Calculations on β-PbF2 (pressurized to 2.5 GPa) with PBEsol yield a lowest optical phonon at the zone centre (negative if imaginary) of 133.3 cm⁻¹, a mean electronic relative permittivity of 3.420, a long-wavelength refractive index (mean over directions) of 1.849 and a birefringence (extraordinary less ordinary index) of 0.000. In experiments on PbF2 (fluorite, Fm-3m) at ambient pressure, the electronic permittivity is 2.9 (approximate value). In experiments on PbF2 (β, Fm-3m) at ambient pressure, the refractive index is 1.7545 (at 706.52 nm, 291.65 K). Calculations on trigonal SnO2 in P3221, #154 (in the TiO2 lattice) with PBE yield a lowest optical phonon at the zone centre (negative if imaginary) of 78.83 cm⁻¹. Calculations on orthorhombic SnPb2S2Te in Immm, #71 with LDA yield a lowest optical phonon at the zone centre (negative if imaginary) of -49.70 cm⁻¹. Calculations on GeSi3 in C2/m (at 3 GPa) with PBEsol yield a lowest optical phonon at the zone centre (negative if imaginary) of 82.30 cm⁻¹. Calculations on beta-Si3N4 (pressurized to 5 GPa) with GFN1-xTB (tight binding) yield a lowest optical phonon at the zone centre (negative if imaginary) of 139.8 cm⁻¹. With PBE, we obtain for zinc-blende SiGe in F-43m (-1.5% biaxial strain in the (001) plane) a lowest optical phonon at the zone centre (negative if imaginary) of 407.0 cm⁻¹. With PBE, we obtain for a sheet of ZrSe2 a lowest optical phonon at the zone centre (negative if imaginary) of 97.50 cm⁻¹. With MACE-MPA-0 (machine-learned potential), we obtain for cubic AlPt4Ti in F-43m, #216 a lowest optical phonon at the zone centre (negative if imaginary) of -84.87 cm⁻¹. Calculations on monoclinic V3Ti4N7 in C2/m, #12 with GFN1-xTB (tight binding) yield a lowest optical phonon at the zone centre (negative if imaginary) of 92.01 cm⁻¹. With LDA, we obtain for ferroelectric NbLiO3 ((0001) in-plane biaxial strain of +3%) a lowest optical phonon at the zone centre (negative if imaginary) of 135.1 cm⁻¹. Calculations on orthorhombic PbCsBr2I in Amm2, #38 with PBEsol yield a lowest optical phonon at the zone centre (negative if imaginary) of -26.76 cm⁻¹. With PBEsol, we obtain for HfSnO4 in Cmmm (+1.6% biaxial strain in the (010) plane) a lowest optical phonon at the zone centre (negative if imaginary) of 111.0 cm⁻¹ and a mean electronic relative permittivity of 4.631. Calculations on InGaSeTe in R3m (-3% biaxial strain in the (0001) plane) with LDA yield a lowest optical phonon at the zone centre (negative if imaginary) of 41.71 cm⁻¹. With PBEsol, we obtain for CuPt-ordered InAlP2 in R3m (at 2 GPa) a lowest optical phonon at the zone centre (negative if imaginary) of 71.57 cm⁻¹. Calculations on monoclinic Pd3CoGeSi3 in Pm, #6 with PET-OMat-S (machine-learned potential) yield a lowest optical phonon at the zone centre (negative if imaginary) of 97.22 cm⁻¹. With LDA, we obtain for a sheet of Mo2SeS3 (+1.6% biaxial strain in its plane) a lowest optical phonon at the zone centre (negative if imaginary) of 135.6 cm⁻¹. With PET-OMat-S (machine-learned potential), we obtain for hexagonal Na6CTe in P-6m2, #187 a lowest optical phonon at the zone centre (negative if imaginary) of -84.77 cm⁻¹. With PBE, we obtain for an ultrathin sheet of HfS2 (in the PtS2 lattice) a lowest optical phonon at the zone centre (negative if imaginary) of 146.3 cm⁻¹. Calculations on GeSi3O8 in Cmmm (+3% biaxial strain in the (010) plane) with rigid-ion Morse (force field) yield a lowest optical phonon at the zone centre (negative if imaginary) of 39.62 cm⁻¹. Calculations on cubic KGeI3 in Pm-3m, #221 with LDA yield a lowest optical phonon at the zone centre (negative if imaginary) of -36.13 cm⁻¹. Calculations on hexagonal TlScS2 in P63/mmc, #194 ((10-10) in-plane biaxial strain of -2%) with PBEsol yield a lowest optical phonon at the zone centre (negative if imaginary) of 38.72 cm⁻¹. With MACE-MPA-0 (machine-learned potential), we obtain for BaSr2Ge3O9 in P4/mmm a lowest optical phonon at the zone centre (negative if imaginary) of 101.9 cm⁻¹. Calculations on orthorhombic Re2V2TaSc in Imm2, #44 with MACE-MPA-0 (machine-learned potential) yield a lowest optical phonon at the zone centre (negative if imaginary) of 85.37 cm⁻¹. With LDA, we obtain for cubic AuCs in Pm-3m, #221 (uniaxial strain ε = -2.25% along [111]) a lowest optical phonon at the zone centre (negative if imaginary) of 67.11 cm⁻¹. With SevenNet-l3i5 (machine-learned potential), we obtain for tetragonal ZnLaSbSe in P4/nmm, #129 (remark: doubtful: it relaxed to a cell whose proportions differ from the given one's by over 8%) a lowest optical phonon at the zone centre (negative if imaginary) of 41.69 cm⁻¹. With PET-OMAD-S (machine-learned potential), we obtain for tetragonal AgHf in P4/nmm, #129 a lowest optical phonon at the zone centre (negative if imaginary) of 117.9 cm⁻¹. With PET-OMat-S (machine-learned potential), we obtain for TiTaSi2 in Pmm2 a lowest optical phonon at the zone centre (negative if imaginary) of 98.79 cm⁻¹. Calculations on tetragonal PbGeC2 in P-4m2, #115 (uniaxial strain ε = -1% along [110]) with PBEsol yield a lowest optical phonon at the zone centre (negative if imaginary) of 133.7 cm⁻¹. Calculations on cuprite-type Ag2O ([001]–[110] shear strain: +1.2%) with PBEsol yield a lowest optical phonon at the zone centre (negative if imaginary) of 42.28 cm⁻¹. Calculations on trigonal CrHfC in P3m1, #156 with PET-OMat-S (machine-learned potential) yield a lowest optical phonon at the zone centre (negative if imaginary) of 159.8 cm⁻¹. Calculations on MgGeN2 in P3m1 with MACE-MPA-0+D3(BJ) (machine-learned potential) yield a lowest optical phonon at the zone centre (negative if imaginary) of 146.2 cm⁻¹. Calculations on a sheet of P with PET-OMat-S (machine-learned potential) yield a lowest optical phonon at the zone centre (negative if imaginary) of 434.3 cm⁻¹.